DFT results

Q: What does CHGNet 0.3.0 (machine-learned potential) give for HfZrO4 (space group P21/c) (-1.5% biaxial strain in the (001) plane)?
A: The E(ε) − E(0) is 5.000 meV per atom and the average in-plane stress (σxx + σyy)/2 (tensile > 0) is -4.021 GPa.

Q: What does PBE+D3 give for Ge₉Si (space group I4̄m2, no. 119) (+3.6% [001]/[100] shear strain)?
A: The E(ε) − E(0) is 5.353 meV per atom and the τ is 2.035 GPa.